CuMg2Sc [I4/mmm], (100)-oriented surface, 11.1 Å film
functional: r2SCAN
workfunction: 3.52 eV

TeSeO4 [Ima2]
functional: r2SCAN
crystal density: 4.791 g/cm³
average nearest-neighbor distance: 1.776 Å
lattice parameter along the a axis: 6.745 Å
lattice constant b: 12.55 Å
cell parameter along the c axis: 4.430 Å
Se–neighbour distance averaged over the 3 closest atoms: 1.719 Å
lab value: TeSeO4 (Cc): density = 4.927 g/cm³ (X-ray diffraction)

ordered CdSe0.25S0.25Te0.5 [Pm]
functional: MACE-MPA-0 (machine-learned potential)
B_0: 38 GPa

ordered IrIn0.2Ga0.8 [P4/mmm]
functional: r2SCAN+D3(BJ)
mean density of states in a window of roughly ±0.2 eV centred on E_F: 0.246 states/eV per atom

Sr2Zn3O5 [Immm], (010) surface, 6.3 Å film
functional: PBEsol
surface formation energy: 0.79 J m⁻²

CuTi3 [P4/mmm], (110)-oriented surface, 4.0 Å film
functional: PBEsol
workfunction: 4.11 eV

ordered SnS1.5Te0.5 [P3m1], neutral Te vacancy, 24-atom cell
functional: rev-vdW-DF2
mean density of states in a window of roughly ±0.4 eV centred on E_F: 0.334 states/eV per atom

Nb7Ta2 [C2/m], Hf atom occupying a Nb lattice site (site 1 of 4), 1 in 28
functional: SOGGA11
mean density of states in a window of roughly ±0.4 eV centred on E_F: 1.388 states/eV per atom